Computed values

r2SCAN+rVV10 run on BeZn3Te4 (space group I-42m, #121), temperature: 300, grain: 20 finished: κ_ph ∥ c (300 K, BTE, r2SCAN) = 15.14 W m⁻¹ K⁻¹
r2SCAN meta-GGA run on ordered Hg0.2Cd0.8S (space group I-4m2, #119), temperature: 300 finished: κ_ph ∥ c (300 K, BTE, r2SCAN) = 1.34 W m⁻¹ K⁻¹
r2SCAN+rVV10 run on HgCuAgSiS4 (space group Pc, #7), temperature: 300 finished: κ_ph ∥ c (300 K, BTE, r2SCAN) = 0.62 W m⁻¹ K⁻¹
r2SCAN+rVV10 run on MgSb2Se4 (space group C2/m, #12), temperature: 300 finished: κ_ph ∥ c (300 K, BTE, r2SCAN) = 0.72 W m⁻¹ K⁻¹
r2SCAN meta-GGA run on CdSiAsP (space group I212121, #24) finished: κ_ph ∥ c (300 K, BTE, r2SCAN) = 8.37 W m⁻¹ K⁻¹
r2SCAN meta-GGA run on ScY2N3 (space group P-3m1, #164) finished: κ_ph ∥ c (300 K, BTE, r2SCAN) = 11.27 W m⁻¹ K⁻¹
r2SCAN+rVV10 run on InGeSe (space group R-3m, #166) finished: κ_ph ∥ c (300 K, BTE, r2SCAN) = 1.93 W m⁻¹ K⁻¹, Λ at κ_cum/κ_L = 0.5 (r2SCAN phonon BTE, 300 K) = 94.7 nm, four-phonon contribution to the total scattering rate of heat-carrying phonons at room temperature (BTE, r2SCAN) = 12.8 %
r2SCAN+rVV10 run on sphalerite-type CdTe, temperature: 300 finished: κ_ph ∥ c (300 K, BTE, r2SCAN) = 5.58 W m⁻¹ K⁻¹; vs observed: thermal conductivity 5.85 W/(m K) (sphalerite, 300 K)
r2SCAN meta-GGA run on MgSrCl4 (space group P2/c, #13), temperature: 300 finished: κ_ph ∥ c (300 K, BTE, r2SCAN) = 1.06 W m⁻¹ K⁻¹, r2SCAN isotope effect P = (κ_pure − κ_nat)/κ_nat on the lattice thermal conductivity at room temperature = 0.43 %
r2SCAN meta-GGA run on wurtzite-stannite CdCu2SiS4, temperature: 300 finished: κ_ph ∥ c (300 K, BTE, r2SCAN) = 4.43 W m⁻¹ K⁻¹
r2SCAN+rVV10 run on ZrGe2O6 (space group P42/mnm), temperature: 300, grain: 20 finished: κ_ph ∥ c (300 K, BTE, r2SCAN) = 11.37 W m⁻¹ K⁻¹
r2SCAN meta-GGA run on wolframite-type TaGaO4, temperature: 300 finished: κ_ph ∥ c (300 K, BTE, r2SCAN) = 11.80 W m⁻¹ K⁻¹